| formula | system | functional | remark | result |
|---|---|---|---|---|
| M-phase (P21/c) Hf0.5Zr0.5O2 (100) film with 6 layers of metal ions and vacuum on both sides | alternating Hf/Zr layers, coverage of 1 HCl per 27 Å² surface cell on each side | r2SCAN+rVV10 | the same calculation in HSE06 missed its lab check; sensitive to the arrangement of H; the k-mesh can miss a band edge | ionisation energy (from the bulk band edge, face with the higher vacuum level) 8.71 eV; ionisation energy (from the bulk band edge, face with the lower vacuum level) 8.68 eV |
| free-standing (110) slab of polar orthorhombic (Pca21) ZrO2 with 8 cation layers | polar axis [001], F-substituted surfaces, 1 O per 37 Å² on each face exchanged for 2 F apiece | one-shot HSE06 on r2SCAN+rVV10 orbitals and geometries | this method missed its lab check; the k-mesh can miss a band edge | ionisation energy (from the bulk band edge, mean of both faces) 8.96 eV |
| free-standing (100) slab of polar orthorhombic (Pca21) HfO2 with 6 cation layers | polar c axis, coverage of 1 HF per 25 Å² on each face | r2SCAN+rVV10 | the same calculation in HSE06 missed its lab check; sensitive to the arrangement of H; the k-mesh can miss a band edge | ionisation energy (from the bulk band edge, mean of both faces) 8.08 eV |